binary-encounter-Bethe (BEB) theory on Hartree-Fock orbitals with an ωB97M-V threshold predicts that gaseous Rh(hfac)(cod) (name: (1,5-cyclooctadiene)(hexafluoroacetylacetonato)rhodium) (remark: not checked against measurements; Hartree-Fock's electronic state may differ from DFT's) has a total electron impact ionisation cross-section at 8 eV of 0.0405 Å², a total electron impact ionisation cross-section at 10 eV of 0.405 Å², a total electron impact ionisation cross-section at 12 eV of 1.38 Å², a total electron impact ionisation cross-section at 15 eV of 3.84 Å², a total electron impact ionisation cross-section at 20 eV of 9.78 Å² and a total electron impact ionisation cross-section at 30 eV of 21.4 Å². binary-encounter-Bethe (BEB) theory on Hartree-Fock orbitals with an ωB97M-V threshold gives gaseous Zn(NHtBu) (name: (tert-butylamido)zinc) (remark: not checked against measurements) a total electron impact ionisation cross-section at 8 eV of 0.0674 Å², a total electron impact ionisation cross-section at 10 eV of 0.510 Å², a total electron impact ionisation cross-section at 12 eV of 1.09 Å², a total electron impact ionisation cross-section at 15 eV of 2.51 Å², a total electron impact ionisation cross-section at 20 eV of 5.84 Å² and a total electron impact ionisation cross-section at 30 eV of 10.8 Å². binary-encounter-Bethe (BEB) theory on Hartree-Fock orbitals with an ωB97M-V threshold gives gaseous SiBr(NMe2)2 (name: bromobis(dimethylamido)silicon) (remark: not checked against measurements) a total electron impact ionisation cross-section at 8 eV of 0.155 Å², a total electron impact ionisation cross-section at 10 eV of 0.514 Å², a total electron impact ionisation cross-section at 12 eV of 1.43 Å², a total electron impact ionisation cross-section at 15 eV of 3.54 Å², a total electron impact ionisation cross-section at 20 eV of 8.29 Å² and a total electron impact ionisation cross-section at 30 eV of 15.3 Å². binary-encounter-Bethe (BEB) theory on Hartree-Fock orbitals with an ωB97M-V threshold gives gaseous Mo(iPrCp)2H (name: hydridobis(isopropylcyclopentadienyl)molybdenum) (remark: not checked against measurements; Hartree-Fock's electronic state may differ from DFT's) a total electron impact ionisation cross-section at 8 eV of 0.429 Å², a total electron impact ionisation cross-section at 10 eV of 1.46 Å², a total electron impact ionisation cross-section at 12 eV of 3.51 Å², a total electron impact ionisation cross-section at 15 eV of 7.48 Å², a total electron impact ionisation cross-section at 20 eV of 16.5 Å² and a total electron impact ionisation cross-section at 30 eV of 29.8 Å². binary-encounter-Bethe (BEB) theory on Hartree-Fock orbitals with an ωB97M-V threshold predicts that gaseous RhCp(NMe3) (name: (cyclopentadienyl)(trimethylamine)rhodium) (remark: not checked against measurements; Hartree-Fock's electronic state may differ from DFT's) has a total electron impact ionisation cross-section at 8 eV of 0.682 Å², a total electron impact ionisation cross-section at 10 eV of 1.88 Å², a total electron impact ionisation cross-section at 12 eV of 3.36 Å², a total electron impact ionisation cross-section at 15 eV of 5.95 Å², a total electron impact ionisation cross-section at 20 eV of 11.5 Å² and a total electron impact ionisation cross-section at 30 eV of 19.8 Å². binary-encounter-Bethe (BEB) theory on Hartree-Fock orbitals with an ωB97M-V threshold gives gaseous BCl(NH3) (name: amminechloroboron) (remark: not checked against measurements) a total electron impact ionisation cross-section at 8 eV of 0.237 Å², a total electron impact ionisation cross-section at 10 eV of 0.900 Å², a total electron impact ionisation cross-section at 12 eV of 1.46 Å², a total electron impact ionisation cross-section at 15 eV of 2.61 Å², a total electron impact ionisation cross-section at 20 eV of 4.38 Å² and a total electron impact ionisation cross-section at 30 eV of 6.86 Å². binary-encounter-Bethe (BEB) theory on Hartree-Fock orbitals with an ωB97M-V threshold gives gaseous ZrCp(NMe2) (name: (cyclopentadienyl)(dimethylamido)zirconium) (remark: not checked against measurements; Hartree-Fock's electronic state may differ from DFT's) a total electron impact ionisation cross-section at 8 eV of 1.02 Å², a total electron impact ionisation cross-section at 10 eV of 2.32 Å², a total electron impact ionisation cross-section at 12 eV of 3.99 Å², a total electron impact ionisation cross-section at 15 eV of 6.42 Å², a total electron impact ionisation cross-section at 20 eV of 11.2 Å² and a total electron impact ionisation cross-section at 30 eV of 18.1 Å². binary-encounter-Bethe (BEB) theory on Hartree-Fock orbitals with an ωB97M-V threshold predicts that gaseous Ti(NMe2) (name: (dimethylamido)titanium) (remark: not checked against measurements; Hartree-Fock's electronic state may differ from DFT's; a ground state's spin is unsure) has a total electron impact ionisation cross-section at 8 eV of 0.879 Å², a total electron impact ionisation cross-section at 10 eV of 1.80 Å², a total electron impact ionisation cross-section at 12 eV of 2.75 Å², a total electron impact ionisation cross-section at 15 eV of 4.19 Å², a total electron impact ionisation cross-section at 20 eV of 6.71 Å² and a total electron impact ionisation cross-section at 30 eV of 9.98 Å². binary-encounter-Bethe (BEB) theory on Hartree-Fock orbitals with an ωB97M-V threshold predicts that gaseous Hf(OMe)2 (name: dimethoxohafnium) (remark: not checked against measurements; Hartree-Fock's electronic state may differ from DFT's) has a total electron impact ionisation cross-section at 8 eV of 0.629 Å², a total electron impact ionisation cross-section at 10 eV of 1.60 Å², a total electron impact ionisation cross-section at 12 eV of 2.37 Å², a total electron impact ionisation cross-section at 15 eV of 3.86 Å², a total electron impact ionisation cross-section at 20 eV of 6.38 Å² and a total electron impact ionisation cross-section at 30 eV of 10.1 Å². binary-encounter-Bethe (BEB) theory on Hartree-Fock orbitals with an ωB97M-V threshold gives gaseous W(PF3) (name: (trifluorophosphine)tungsten) (remark: not checked against measurements; its ionization threshold is unsure; Hartree-Fock's electronic state may differ from DFT's; a ground state's spin is unsure) a total electron impact ionisation cross-section at 8 eV of 0.119 Å², a total electron impact ionisation cross-section at 10 eV of 0.676 Å², a total electron impact ionisation cross-section at 12 eV of 1.65 Å², a total electron impact ionisation cross-section at 15 eV of 2.94 Å², a total electron impact ionisation cross-section at 20 eV of 4.79 Å² and a total electron impact ionisation cross-section at 30 eV of 7.83 Å². binary-encounter-Bethe (BEB) theory on Hartree-Fock orbitals with an ωB97M-V threshold gives gaseous FeH(CO)2 (name: dicarbonylhydridoiron) (remark: not checked against measurements; Hartree-Fock's electronic state may differ from DFT's; a ground state's spin is unsure) a total electron impact ionisation cross-section at 8 eV of 0.00971 Å², a total electron impact ionisation cross-section at 10 eV of 0.195 Å², a total electron impact ionisation cross-section at 12 eV of 0.556 Å², a total electron impact ionisation cross-section at 15 eV of 1.20 Å², a total electron impact ionisation cross-section at 20 eV of 2.44 Å² and a total electron impact ionisation cross-section at 30 eV of 4.95 Å².